At the HSE06 on r²SCAN geometries level, an O atom (bonded to 3 Ga; 3.98 Å from the defect) at an O vacancy (charge +2; the missing O was bonded to 3 Ga; nearest metals Ga at 2.3 Å, Ga at 2.3 Å, Ga at 2.5 Å, Ga at 3.1 Å and Ga at 3.1 Å) in Ga₂O₃ with an amorphous structure (remark: such values missed their lab check; a learned potential made the glass) shows a quadrupole coupling C_Q of ¹⁷O of 4.41 MHz.
According to HSE06 on r²SCAN geometries, an O atom (bonded to 3 In and 1 Ga at 1.85 to 2.59 Å) in amorphous In-Ga-Zn oxide (In:Ga:Zn = 3:1:1) (defect-free, quenched sample 8) (remark: such values missed their lab check; a learned potential made the glass) has a quadrupole coupling C_Q of ¹⁷O of 3.42 MHz.
According to r2SCAN meta-GGA, an O atom (bonded to 2 In and 1 Zn; 2.89 Å from the defect) at an O vacancy with one H 2.6 Å away (charge -1; as H on metal; the missing O was bonded to 3 In; the metals nearest to the vacant site are In at 1.9 Å, In at 2.2 Å, In at 2.3 Å, In at 2.9 Å and Zn at 3.2 Å) in amorphous mixed oxide of indium, gallium and zinc in the atomic proportions 10:1:1 (remark: such values missed their lab check; a learned potential made the glass; it may ionize in a larger cell; metals trap two of the electrons, and in HSE06 such forms are almost never as stable as charge +1) has a quadrupole coupling C_Q of ¹⁷O of 4.85 MHz and a field-gradient asymmetry η of 0.45.
According to LAK on r²SCAN geometries, an O atom (bonded to 2 Ga and 1 Zn; 3.73 Å from the defect) at an O vacancy (charge 0; the missing O was bonded to 3 Ga; nearest metals Ga at 1.5 Å, Ga at 1.6 Å, Ga at 2.1 Å, Ga at 3.6 Å and Ga at 3.7 Å) in amorphous Ga-Zn oxide (Ga:Zn = 5:1) (remark: such values missed their lab check; a learned potential made the glass) has a quadrupole coupling C_Q of ¹⁷O of 4.46 MHz.
According to HSE06 on r²SCAN geometries, an O atom (bonded to 1 In and 2 Ga; 3.20 Å from the defect) at an O vacancy (charge +2; the missing O was bonded to 1 In, 1 Ga and 1 Zn; nearest metals Zn at 2.5 Å, In at 2.8 Å, Ga at 2.9 Å, Ga at 3.2 Å and Zn at 3.3 Å) in amorphous mixed oxide of indium, gallium and zinc in the atomic proportions 1:2:1 (remark: such values missed their lab check; a learned potential made the glass) has a quadrupole coupling C_Q of ¹⁷O of 6.57 MHz.
At the LAK on r²SCAN geometries level, an O atom (bonded to 1 In, 1 Ga and 2 Zn; to 1 In, 1 Ga and 1 Zn without the defect; 3.65 Å from the defect) at an O vacancy with one H 3.6 Å away (charge -1; as H on metal; the missing O was bonded to 4 Zn; the metals nearest to the vacant site are Zn at 1.6 Å, In at 1.6 Å, Zn at 1.9 Å, Zn at 3.3 Å and Zn at 3.5 Å) in amorphous mixed oxide of indium, gallium and zinc in the atomic proportions 1:3:6 (remark: such values missed their lab check; a learned potential made the glass; metals trap two of the electrons, and in HSE06 such forms are almost never as stable as charge +1) shows a quadrupole coupling C_Q of ¹⁷O of 2.65 MHz.
According to HSE06 on r²SCAN geometries, an O atom (bonded to 3 In and 1 Ga at 1.95 to 2.36 Å) in amorphous In-Ga-O with In:Ga = 2:1 (quenched structure 7, no defects) (remark: such values missed their lab check; a learned potential made the glass) has a quadrupole coupling C_Q of ¹⁷O of 2.25 MHz.
According to HSE06 on r²SCAN geometries, an O atom (bonded to 2 In, 1 Ga and 1 Zn; to 1 In, 2 Ga and 1 Zn without the defect; 1.94 Å from the defect) at an O vacancy (charge +2; the missing O was bonded to 2 In and 1 Ga; nearest metals In at 1.7 Å, Ga at 2.1 Å, In at 2.5 Å, Ga at 2.8 Å and Zn at 3.0 Å) in amorphous mixed oxide of indium, gallium and zinc in the atomic proportions 2:3:1 (remark: such values missed their lab check; a learned potential made the glass; includes a lasting rearrangement of the glass) has a quadrupole coupling C_Q of ¹⁷O of 4.05 MHz.
According to HSE06 on r²SCAN geometries, an O atom (bonded to 3 Ga; to 1 In and 3 Ga without the defect; 3.83 Å from the defect) at interstitial H (charge -1; as a hydroxyl; nearest metals Ga at 2.5 Å, In at 2.7 Å, Ga at 3.1 Å, In at 3.2 Å and Ga at 3.2 Å) in amorphous In-Ga oxide (In:Ga = 1:2) (remark: such values missed their lab check; a learned potential made the glass; the structure isn't a minimum in HSE06; metals trap two of the electrons, and in HSE06 such forms are almost never as stable as charge +1; includes a lasting rearrangement of the glass) has a quadrupole coupling C_Q of ¹⁷O of 3.89 MHz.
At the r2SCAN meta-GGA level, an O atom (bonded to 4 In; 3.41 Å from the defect) at an O vacancy (charge 0; the missing O was bonded to 4 In; nearest metals In at 1.6 Å, In at 1.9 Å, In at 2.0 Å, In at 2.7 Å and In at 3.6 Å) in amorphous mixed oxide of indium, gallium and zinc in the atomic proportions 4:1:1 (remark: such values missed their lab check; a learned potential made the glass) shows a quadrupole coupling C_Q of ¹⁷O of 3.56 MHz and a field-gradient asymmetry η of 0.51.
According to LAK on r²SCAN geometries, an O atom (bonded to 3 Ga and 1 Zn; 2.62 Å from the defect) at interstitial H (charge -1; as H on metal; nearest metals Ga at 1.6 Å, Ga at 2.5 Å, Ga at 2.9 Å, Ga at 3.0 Å and Ga at 3.2 Å) in amorphous Ga-Zn-O with Ga:Zn = 2:1 (remark: such values missed their lab check; a learned potential made the glass; usually not the lowest form at this charge) has a quadrupole coupling C_Q of ¹⁷O of 1.86 MHz.
At the HSE06 on r²SCAN geometries level, an O atom (bonded to 3 In and 1 Zn at 1.89 to 2.41 Å) in amorphous mixed oxide of indium, gallium and zinc in the atomic proportions 3:2:1 (quenched structure 8, no defects) (remark: such values missed their lab check; a learned potential made the glass) shows a quadrupole coupling C_Q of ¹⁷O of 2.61 MHz.